DFT results

crystal; space group; system; theory; remark; result
monoclinic CuYS₂; No. 10; -; PET-OMat-S (machine-learned potential); -; compression modulus 67 GPa
rutile TiO2; P42/mnm; +1.8% shear strain between [110] and [001]; r2SCAN meta-GGA; -; "⟨d_NN⟩ 1.943 angstrom; shortest O nearest-neighbour distance 1.939 angstrom; longest O–neighbour distance in the first coordination sphere 1.980 angstrom"
hexagonal Ni₅Ta; No. 189; ε_[0001] = -4.5%, uniaxial; OFR2; -; "strain energy 23.98 meV per atom; σ (uniaxial, tension positive) -14.62 GPa"
Sc2NiZn; Fm-3m; -; r2SCAN meta-GGA; -; "mass density 5.233 g/cm^3; ⟨d_NN⟩ 2.804 angstrom; a 6.476 angstrom; mean Sc-site bond distance (CN = 8) 2.804 angstrom"
tetragonal InAgNi₂; No. 123; -; DFT (PBEsol); without LO-TO splitting; highest-frequency Γ mode without LO–TO splitting 232 cm⁻¹
rhombohedral ordered ZnGa₁.₅Al₀.₅O₄; No. 166; -1.5% isotropic strain within the (0001) plane; PBEsol+D3(BJ); -; calculated direct band gap 3.061 eV
monoclinic IrN₂; No. 14; -; r2SCAN meta-GGA; -; frequency of the lowest Γ-point optical mode (negative values denote imaginary frequencies) 176.3 cm⁻¹
monoclinic InZnAgS₃; No. 8; -; optB88-vdW; -; frequency of the lowest Γ-point optical mode (negative values denote imaginary frequencies) 31.86 cm⁻¹
MgAg2TiS4; I-4; -; r2SCAN meta-GGA; -; harmonic average of the effective mass of holes over crystal directions 1.122 m_0
orthorhombic VH; No. 66; -; r2SCAN meta-GGA; -; intrinsic resistivity at 300 K 12.2 μΩ cm
tetragonal SnCuAg; No. 139; -; DFT (PBEsol); -; formation energy per atom 0.01 eV atom⁻¹
Ta3Cu2Al3; P3m1; -; HSE06 hybrid DFT; -; calculated band-gap energy 0.00 eV
monoclinic CaH₄O₂Br₂; No. 12; -; B3LYP; -; frequency of the lowest Γ-point optical mode (negative values denote imaginary frequencies) 38.05 cm⁻¹
thortveitite-type Sc2Ge2O7; C2/m; -; optB86b-vdW; -; calculated band-gap energy 4.48 eV
Mg2AlNbO6; Fm-3m; -; DFT (PBEsol); -; formation energy per atom -2.52 eV atom⁻¹
KRb3Pt2H4; P-4m2; -1.6% uniaxial strain along [100]; WC; -; "strain energy 0.629 meV per atom; σ (uniaxial, tension positive) -0.499 GPa"
cubic ordered Sr₀.₇₅Ba₀.₂₅S; No. 221; -; SevenNet-l3i5+D3(BJ) (machine-learned potential); -; "G_H 25.11 GPa; Hill Young's modulus E_H 64.14 GPa; stiffness matrix element C11 103.2 GPa; stiffness matrix element C12 20.30 GPa; stiffness matrix element C44 17.75 GPa; polycrystalline Poisson's ratio ν (Hill average) 0.277"
monoclinic HgCd₂SeTeS; No. 5; -; HISS; -; calculated band-gap energy 1.35 eV
tetragonal Mn₂BaSb₂O; No. 123; -; DFT (PBEsol); -; formation energy per atom -0.74 eV atom⁻¹
trigonal In₂Ga₄PBi₅; No. 156; -; r2SCAN+SOC; -; formation energy per atom -0.03 eV atom⁻¹
LaY2F3At6; Cm; -; rVV10; -; frequency of the lowest Γ-point optical mode (negative values denote imaginary frequencies) 47.99 cm⁻¹
rhombohedral AlGa₃As₃N; No. 160; -; PET-MAD-S 1.6 (machine-learned potential); -; mean atomic volume 19.7 Å3/atom
tetragonal Al₂PbMn; No. 139; in the MnGaAl₂ lattice; LAK; -; calculated band-gap energy 0.00 eV
rhombohedral ordered GeS₀.₂Se₀.₄Te₀.₄; No. 160; +2% equibiaxial strain in (0001), other strain components zero; HSE06 hybrid DFT; -; calculated band-gap energy 0.66 eV